DFT results

When a Cl atom (bonded to 3 Mo of the surface) of reacted AlMe2Cl (split into C2H6Al (on Mo) and Cl (on Mo)) on bare (110)-oriented molybdenum surface (adsorbed at an areal density of 0.89/nm²) is calculated with r²SCAN+rVV10 (remark: other products may be lower), the shortest bond length Cl-Mo (to the surface) is 2.52 Å, the longest bond length Cl-Mo (to the surface) is 2.56 Å and the height above the adsorbate-free surface's top heavy atom is 1.9 Å.